| Formula | Symmetry | Method | Onset of direct absorption at 1 per μm [eV] | Theoretical onset above band gap [eV] | Onset of direct absorption at 10 per μm [eV] | Direct absorption at 589 nm [per μm] | Efficiency of an ideal solar cell 0.5 μm thick by direct absorption [%] |
|---|---|---|---|---|---|---|---|
| Fr₂ZrTe₃O₁₂ | R3̄m | r2SCAN shifted to the HSE06 gap | 4.11 | 0.66 | 4.57 | 0.00 | 0.0 |
| Na₂Ba₆Ru₂V₂O₁₇ | P6₃/mmc | r2SCAN shifted to the HSE06 gap | 2.94 | 0.04 | 3.06 | 0.00 | 4.3 |
| InNbO4 | Cmmm | r2SCAN shifted to the HSE06 gap | 4.32 | 0.74 | 5.13 | 0.00 | 0.0 |
| CsNiTiOF₅ | Imma | r2SCAN+U shifted to the HSE06 gap | 4.58 | 0.03 | 4.87 | 0.00 | 0.0 |
| NaScVBr₆ | P3̄1c | r2SCAN+U+rVV10 shifted to the HSE06 gap | 3.24 | 0.09 | 3.38 | 0.00 | 1.7 |
| C₁₁H₁₅NO₅ | P1̄ | r2SCAN+rVV10 shifted to the HSE06 gap | 3.42 | 0.00 | 5.11 | 0.00 | 1.5 |
| Ca₅SiO₄(PO₄)₂ | P2₁2₁2₁ | r2SCAN shifted to the HSE06 gap | 7.27 | 0.64 | 8.20 | 0.00 | 0.0 |
| CeAsO₃ | P2₁/m | r2SCAN+U shifted to the HSE06 gap | 3.67 | 0.14 | 5.43 | 0.00 | 0.5 |
| Ba₃MnO₅ | I4/mcm | r2SCAN+U shifted to the HSE06 gap | 2.79 | 0.03 | 3.81 | 0.00 | 6.8 |
| Ba7Sc6Al2O19 | P63/mmc | r2SCAN shifted to the HSE06 gap | 4.26 | 0.44 | 5.53 | 0.00 | 0.0 |
| Ta₂O₃(SeO₃)₂ | P2₁/c | r2SCAN shifted to the HSE06 gap | 4.71 | 0.05 | 4.86 | 0.00 | 0.0 |
| Na₂ZnSn₂S₆ | Fdd2 | r2SCAN+rVV10 shifted to the HSE06 gap | 2.89 | 0.06 | 3.65 | 0.00 | 5.8 |
| CsNa₂SbO₄ | I4̄2m | r2SCAN shifted to the HSE06 gap | 4.44 | 0.18 | 5.03 | 0.00 | 0.0 |
| Li2Tl(CO3)(PO4) | P21/m | r2SCAN shifted to the HSE06 gap | 4.02 | 0.70 | 5.18 | 0.00 | 0.3 |
| Lu₃Y₁₃O₂₄ | P1 | r2SCAN shifted to the HSE06 gap | 5.61 | 0.07 | 6.46 | 0.00 | 0.0 |
| BaCaZr₂O₆ | Imm2 | r2SCAN shifted to the HSE06 gap | 5.47 | 0.22 | 5.78 | 0.00 | 0.0 |
| C₂₂H₁₄O₃ | P1̄ | r2SCAN+rVV10 shifted to the HSE06 gap | 3.77 | 0.03 | 3.77 | 0.00 | 0.3 |
| LuGaO₃ | P6₃cm | r2SCAN shifted to the HSE06 gap | 4.72 | 0.10 | 5.80 | 0.00 | 0.0 |
| Cs₂Si(OH)₆ | R3̄ | r2SCAN shifted to the HSE06 gap | 6.31 | 0.24 | 7.35 | 0.00 | 0.0 |
| MnN2F4 | C2/m | r2SCAN+U+rVV10 shifted to the HSE06 gap | 3.75 | 0.63 | 5.71 | 0.00 | 0.5 |
| Ge3SCl4 | Cc | r2SCAN+rVV10 shifted to the HSE06 gap | 3.66 | 0.08 | 3.72 | 0.00 | 0.7 |
| BaAl(BO₃)F₂ (barium aluminum borate difluoride) | P6̄2c | r2SCAN shifted to the HSE06 gap | 8.96 | 0.66 | 9.15 | 0.00 | 0.0 |
| K₄ZnF₆ | R3̄c | r2SCAN shifted to the HSE06 gap | 8.31 | 1.01 | 8.80 | 0.00 | 0.0 |
| NaMn2H2Si3BO11 | P-1 | r2SCAN+U shifted to the HSE06 gap | 5.72 | 1.18 | 7.61 | 0.00 | 0.0 |